First-principles data

α-cristobalite SiO2(101) with 4.9 single silanols per nm², band of the O-H stretch of weakly hydrogen-bonded OH bonded to Si (the lower in wavenumber of 2 such; 2 modes per cell) at the reacting site before the step O-H* + SiMe3(NEt2) → O-SiMe2(NEt2)* + CH4, 1.6 nm² cell
functional: GGA-PBEsol
average length of the stretching bonds: 0.985 angstrom